At the LAK on r2SCAN geometries level, an In atom (bonded to 5 O; 2.52 Å from the defect) at an O vacancy holding two H (charge +2; as one H on metal and a hydroxyl; the missing O was bonded to 2 In and 1 Zn; nearest metals Zn at 1.8 Å, In at 2.2 Å, In at 2.5 Å, In at 3.4 Å and In at 3.4 Å) in amorphous In-Zn oxide (In:Zn = 5:1) (remark: such values missed their lab check, which had only other elements; a learned potential made the glass) shows a quadrupole coupling C_Q of ¹¹⁵In of -261 MHz.